zinc-blende InSb by Boltzmann transport with scattering in proportion to the density of states (r²SCAN's bands fitted to HSE06's, with spin-orbit coupling) => S (p = 10²⁰ cm⁻³, T = 300 K, τ⁻¹ ∝ DOS) 36 μV K⁻¹
rhombohedral CdGaSbTe (No. 160), temperature: 300, bands: hse06, doping: 20 by Boltzmann transport with scattering in proportion to the density of states (r²SCAN's bands fitted to HSE06's, with spin-orbit coupling) => S (p = 10²⁰ cm⁻³, T = 300 K, τ⁻¹ ∝ DOS) 33 μV K⁻¹